r2SCAN+rVV10 gives a shorted MIM capacitor with a wurtzite AlN(0001) dielectric and Al(111) electrodes (8 cation planes thick, fcc Al strained to fit the film, abrupt single-domain model, at the interface that the polarization points toward) (remark: not checked against measurements; an electrode reconstructed) an Al–Al contact density across the film/electrode interface of 12.0 per nm², a minimum Al–Al contact distance across the film/electrode interface of 2.68 Å and a ⟨d⟩ of Al(film)–Al(electrode) contacts of 2.77 Å.
r2SCAN+rVV10 gives a shorted MIM capacitor with a wurtzite Al$_{0.67}$Sc$_{0.33}$N(0001) dielectric and Al(111) electrodes (8 cation planes thick, ordered alloy with zigzag chains of the rarer cation, fcc Al strained to fit the film, abrupt single-domain model, with 1/3 N added for each outermost cation at its top interface, polarized away from the top interface, at the interface that the polarization points toward) (remark: not checked against measurements; an electrode reconstructed) an Al–Al contact density across the film/electrode interface of 3.6 per nm², a minimum Al–Al contact distance across the film/electrode interface of 2.75 Å, a ⟨d⟩ of Al(film)–Al(electrode) contacts of 2.75 Å, a density of atomic contacts across the interface between film-side Sc and electrode-side Al of 10.9 per nm², a shortest Sc(film)–Al(electrode) distance of 3.06 Å and a mean contact distance d(Sc_film–Al_electrode) of 3.13 Å.
r2SCAN+rVV10 gives a shorted parallel-plate capacitor made of (0001)-oriented WZ Al$_{0.67}$Sc$_{0.33}$N and (001)-oriented, aluminum-terminated CoAl electrodes (8 cation planes thick, ordered alloy with zigzag chains of the rarer cation, CsCl-type CoAl strained to fit the film, abrupt single-domain model, at the interface that the polarization points toward) (remark: not checked against measurements) an Al–Al contact density across the film/electrode interface of 4.8 per nm², a minimum Al–Al contact distance across the film/electrode interface of 2.78 Å, a ⟨d⟩ of Al(film)–Al(electrode) contacts of 2.80 Å, a density of atomic contacts across the interface between film-side Sc and electrode-side Al of 6.0 per nm², a shortest Sc(film)–Al(electrode) distance of 3.00 Å and a mean contact distance d(Sc_film–Al_electrode) of 3.19 Å.
r2SCAN+rVV10 predicts that a shorted capacitor of wurtzite AlN (0001) between RhAl(110) electrodes (8 cation planes thick, CsCl-type RhAl strained to fit the film, abrupt single-domain model, at the interface that the polarization points away from) (remark: not checked against measurements; the electrode is strained by up to 6.4%) has an Al–Al contact density across the film/electrode interface of 4.8 per nm², a minimum Al–Al contact distance across the film/electrode interface of 2.72 Å, a ⟨d⟩ of Al(film)–Al(electrode) contacts of 2.78 Å, a density of atomic contacts across the interface between film-side Al and electrode-side Rh of 8.4 per nm², a shortest Al(film)–Rh(electrode) distance of 2.75 Å and a mean contact distance d(Al_film–Rh_electrode) of 2.98 Å.